Computed values

## Cu₃AuIn₈ [#221]
r²SCAN results
remark: doubtful: differences from other cells or methods may come from unequal k-meshes, smearings or other settings
mean linear thermal expansion coefficient at 300 K: 18.63 10⁻⁶/K
mean Grüneisen parameter at 300 K: 2.081

## BaZrSe₃ [#65]
r²SCAN results
lowest optical phonon at the zone centre (negative if imaginary): 10.24 cm⁻¹